gaseous SbCl3(SMe2)⁺, doublet, in loosely held pieces, cation of: trichloro(dimethyl sulfide)antimony
functional: ωB97X-D3(BJ)
shortest Sb–Cl interatomic distance: 2.305 Å
antimony–sulfur distance: 4.180 Å